At the rev-vdW-DF2 level, Ir(cyclo[C(CHCH3)CHCHCHCH])(CO)2 adsorbed on Ir(111) shows a shortest bond from adsorbate Ir to surface Ir of 2.51 Å, a shortest bond from adsorbate C to surface Ir of 1.96 Å, a longest C-C bond length within the adsorbate of 1.52 Å, a longest Ir-C bond length within the adsorbate of 2.08 Å and a longest C-O bond length within the adsorbate of 1.18 Å.